{"formula": "hexagonal cesium potassium antimonide CsKSb", "sg": "P63/mmc", "xc": "a fit to the RPA's screening (on r²SCAN's bands)", "reciprocal screening length [Å⁻¹]": 1.07}
{"formula": "triclinic chromium titanium oxide Cr2Ti2O7", "sg": "P-1", "xc": "r²SCAN+U", "remark": "without LO-TO splitting", "maximum zone-center phonon frequency (no LO-TO splitting) [cm⁻¹]": 785}